Computed values

Compound  Space group  System  Theory  Remark  Result
alpha-quartz SiO2  P3221  Al on Si's site next to Ge on Si's site, charge -1, C1 symmetry  HSE06 at r²SCAN's lattice  -  mean distance from Al to 4 O neighbours (for the defect's Al) 1.731 Å
tetragonal Nb5Pd4As4  I4/m, #87  relaxed using the r2SCAN functional  PBEsol  -  mean Fermi velocity 2.91 ×10⁵ m/s
the aqueous cleavage of the Si-O bond of Si(OH)F2-OSiH3 (a cluster model of SiO2) by water (helped by NH3)  -  3 further explicit waters, etchant at 1 mol/L, associative path  ωB97M-V/SMD//B3LYP-D4  this method missed its lab check; the change with temperature is unreliable  Gibbs energy barrier at 80 °C (largest rise from the reactants or any minimum reached first) 64.5 kJ/mol; log10 of the Eyring rate per bond in s⁻¹ (80 °C, 1 mol/L of etchant) 3.3
gas-phase dissociation ZnMe2(PH3) → ZnMe(PH3) + CH3  -  -  PBE0-D3(BJ)//ωB97X-D3(BJ)  not checked against measurements  bond dissociation energy at 0 K 3.01 eV
pair of neutral Xe and Lu atoms in vacuum  -  lowest-energy electronic state found  scalar-relativistic r²SCAN  -  energy of the next electron configuration found above the lowest (0.4 Å apart) 0.83 eV; energy of the next electron configuration found above the lowest (0.45 Å apart) 0.81 eV; energy of the next electron configuration found above the lowest (0.5 Å apart) 0.97 eV; energy of the next electron configuration found above the lowest (1.2 Å apart) 0.90 eV; energy of the next electron configuration found above the lowest (1.3 Å apart) 0.07 eV; energy of the next electron configuration found above the lowest (1.4 Å apart) 0.89 eV
low-density non-crystalline InGaZnO4 (mass density 4.75 g/cm³)  -  O atom (bonded to 3 In and 1 Zn at 1.94 to 2.28 Å), quenched structure 1, no defects  r²SCAN  such values missed their lab check; a learned potential made the glass  quadrupole coupling C_Q of ¹⁷O 3.27 MHz; field-gradient asymmetry η 0.76
gas-phase dissociation Mo(CF3)F5⁺ (rearranged) → MoF5⁺ + CF3  -  -  ωB97M-V//ωB97X-D3(BJ)  not checked against measurements  dissociation energy at 0 K 2.91 eV
gas-phase reaction Rh(C5Me5)(CO)2 + NH3 → Rh(NH2)(CO)2 + C5Me5H  -  -  PBE0-D3(BJ)  not checked against measurements  reaction enthalpy at 298 K 185.4 kJ/mol; reaction entropy at 298 K and 1 bar 43 J/(mol K)
the gas-phase reaction ScCl3(PH3) → ScCl3 + PH3  -  -  PBE0-D3(BJ)  not checked against measurements  bond dissociation enthalpy at 298 K 92.1 kJ/mol; reaction entropy at 298 K and 1 bar 134 J/(mol K)
reaction Zr(Cp)* → Zr* + (Cp)* on Si-terminated ZrSi2(021) (axes c < a < b)  -  -  RPBE//rev-vdW-DF2  this method puts whole depositions too far uphill  reaction energy (each species adsorbed separately) 2.16 eV
the gas-phase ion-pair formation e⁻ + SnF2Cl2 → SnFCl2⁺ + F⁻ + e⁻  -  -  ωB97M-V//ωB97X-D3(BJ)  not checked against measurements  thermochemical threshold energy at 0 K 10.30 eV
dissociation of an isolated SiHCl2I molecule into SiCl2I and H⁻ upon capture of a free electron  -  -  B2GP-PLYP-D3(BJ)//ωB97X-D3(BJ)  not checked against measurements  thermochemical threshold energy at 0 K 3.15 eV
aqueous cleavage of the Si-Si bond of Si(OSiH3)3-SiH3 (a cluster model of silicon under its native oxide) by water  -  associative reaction in pure water with 3 more waters included explicitly  ωB97M-V/SMD//B3LYP-D4  this method missed its lab check; the change with temperature is unreliable  Gibbs energy barrier at 80 °C (largest rise from the reactants or any minimum reached first) 123.8 kJ/mol; log10 of the Eyring rate per bond in s⁻¹ (80 °C, in pure water) -5.4; Gibbs energy barrier at 160 °C (largest rise from the reactants or any minimum reached first) 137.6 kJ/mol; log10 of the Eyring rate per bond in s⁻¹ (160 °C, in pure water) -3.6
clean Si(001)-2×1  -  reaction NH3(g) → NH2* + H* (dissociative adsorption) at neighbouring atoms of two dimers in one row (bare Ge and bare Ge), 2.36 nm² cell  HSE06-D3(BJ)//r²SCAN+rVV10  r2SCAN+rVV10 missed its lab check on barriers; a state with two lone dangling bonds may have a lower, spin-polarized form  transition-state energy (relative to the separated reactants) 0.11 eV; reverse barrier 0.96 eV
fluorinated α-Al2O3(0001) with 15.3 F/nm²  -  reaction Al(OCH3)2* + F* → Al vacancy + AlF(OCH3)2(g) at a top Al atom (originally bonded to 3 O and 3 F), 1.37 nm^2 surface supercell  rev-vdW-DF2//r²SCAN+rVV10  not checked against measurements; a state may be metastable  desorption energy of the etch product 4.57 eV
isolated neutral Ne–Ne diatomic system  -  lowest electronic state found, unrestricted calculation  scalar-relativistic r²SCAN  -  net number of unpaired spins (0.1 Å apart) 2; net number of unpaired spins (0.15 Å apart) 0.00; net number of unpaired spins (0.2 Å apart) 0.00; net number of unpaired spins (0.25 Å apart) 2; net number of unpaired spins (0.3 Å apart) 4; net number of unpaired spins (0.35 Å apart) 4